Calculated properties

PdPtGeSi [Pmn21], 2 + 2 superlattice by DFT (PBE) => average distance d_avg from Pd to the 10 nearest atoms 2.725 Å